Simulation summary

## InHg2RbTe4 [I222]
PET-MAD-S 1.6 (machine-learned potential) results
polycrystalline shear modulus in the Voigt-Reuss-Hill approximation: 7.93 GPa
E_Hill: 19.91 GPa
polycrystalline Poisson's ratio ν (Hill average): 0.256
polycrystalline P-wave velocity: 2.039 km/s
polycrystalline transverse sound velocity: 1.168 km/s
θ_D^el: 113.2 K

## Cu3CaSi3GeO12 [R-3]
MACE-MPA-0 (machine-learned potential) results
polycrystalline shear modulus in the Voigt-Reuss-Hill approximation: 140.3 GPa
E_Hill: 350.2 GPa
maximum zone-centre phonon frequency ω_max of the modelled cell: 688.6 cm-1
energy relative to the composition-weighted average of CaCu3Ge4O12 and CaCu3Si4O12 in their Im-3 forms: 3.011 meV per atom
polycrystalline Poisson's ratio ν (Hill average): 0.248
polycrystalline P-wave velocity: 8.860 km/s

## Al5AgTi4 [P4/mmm]
EAM (force field) results
polycrystalline shear modulus in the Voigt-Reuss-Hill approximation: 22.34 GPa
E_Hill: 60.74 GPa
C11: 135.9 GPa
C12: 45.59 GPa
C13: 58.65 GPa
C33: 75.09 GPa

## CoPdHf3Si4 [Cm]
PET-OMat-S (machine-learned potential) results
polycrystalline shear modulus in the Voigt-Reuss-Hill approximation: 65.29 GPa
E_Hill: 172.3 GPa
maximum zone-centre phonon frequency ω_max of the modelled cell: 447.9 cm-1
energy relative to the composition-weighted average of Co2Hf3Si4 and Pd2Hf3Si4 in their C2/m forms: 17.81 meV per atom
polycrystalline Poisson's ratio ν (Hill average): 0.320
polycrystalline P-wave velocity: 5.084 km/s